Calculated properties

Within r²SCAN, CsAuO2 (space group No. 63) is found to have a principal EFG component Vzz at the Au site of -14.3 ×10²¹ V/m² and an EFG asymmetry parameter η at the Au site of 0.68.
Y3Mg3Ir2Pt (space group No. 189) was studied in r²SCAN, where its principal EFG component Vzz at the Ir site equals 16.1 ×10²¹ V/m², its EFG asymmetry parameter η at the Ir site equals 0.00, its modulus of the iridium nuclear quadrupole coupling e²Qq/h equals 317 MHz, its Ir NQR frequency ν_NQR (highest line) equals 158 MHz, its principal EFG component Vzz at the Pt site equals 6.87 ×10²¹ V/m² and its EFG asymmetry parameter η at the Pt site equals 0.00.
BaSr2Pt (space group No. 63) was studied in r²SCAN+rVV10, where its principal EFG component Vzz at the Pt site equals -18.2 ×10²¹ V/m² and its EFG asymmetry parameter η at the Pt site equals 0.60.
YRhPtAu (space group No. 47) was studied in r²SCAN, where its principal EFG component Vzz at the Au site equals -13.7 ×10²¹ V/m², its EFG asymmetry parameter η at the Au site equals 0.06, its modulus of the gold nuclear quadrupole coupling e²Qq/h equals 181 MHz and its Au NQR frequency ν_NQR (highest line) equals 90.7 MHz.
RhPd8Au2 (space group No. 12) was studied in r²SCAN, where its principal EFG component Vzz at the Au site equals -2.07 ×10²¹ V/m², its EFG asymmetry parameter η at the Au site equals 0.14, its modulus of the gold nuclear quadrupole coupling e²Qq/h equals 27.4 MHz and its Au NQR frequency ν_NQR (highest line) equals 13.8 MHz.
Within r²SCAN, NbRu2Pt (space group No. 123) is found to have a principal EFG component Vzz at the Nb site of 0.21 ×10²¹ V/m², a modulus of the niobium nuclear quadrupole coupling e²Qq/h of 1.66 MHz, a Nb NQR frequency ν_NQR (highest line) of 0.276 MHz, a principal EFG component Vzz at the Ru site of -1.50 ×10²¹ V/m² and an EFG asymmetry parameter η at the Ru site of 0.73.
Within r²SCAN+rVV10, NaHgBr3 (space group No. 2) is found to have a principal EFG component Vzz at the Hg site of -31.5 ×10²¹ V/m² and an EFG asymmetry parameter η at the Hg site of 0.49.
TiCo2Au (space group No. 123) was studied in r²SCAN, where its principal EFG component Vzz at the Ti site equals 0.10 ×10²¹ V/m², its modulus of the titanium nuclear quadrupole coupling e²Qq/h equals 0.593 MHz, its Ti NQR frequency ν_NQR (highest line) equals 0.127 MHz and its EFG asymmetry parameter η at the Co site equals 0.47.
KAuTe2 (space group P4/mbm) was studied in r²SCAN+rVV10, where its principal EFG component Vzz at the Au site equals 26.5 ×10²¹ V/m² and its EFG asymmetry parameter η at the Au site equals 0.29.
Within r²SCAN, ScTi2NiIr2Al3 (space group No. 38) is found to have a principal EFG component Vzz at the Ir site of 23.0 ×10²¹ V/m², an EFG asymmetry parameter η at the Ir site of 0.26, a modulus of the iridium nuclear quadrupole coupling e²Qq/h of 454 MHz and an Ir NQR frequency ν_NQR (highest line) of 229 MHz.
CsKHgO2 (space group No. 107) was studied in r²SCAN, where its principal EFG component Vzz at the Hg site equals -80.8 ×10²¹ V/m², its EFG asymmetry parameter η at the Hg site equals 0.00, its modulus of the mercury nuclear quadrupole coupling e²Qq/h equals 756 MHz and its Hg NQR frequency ν_NQR (highest line) equals 378 MHz.
Hf3Mo2Pt (space group No. 164) was studied in r²SCAN, where its principal EFG component Vzz at the Pt site equals -1.11 ×10²¹ V/m² and its EFG asymmetry parameter η at the Pt site equals 0.00.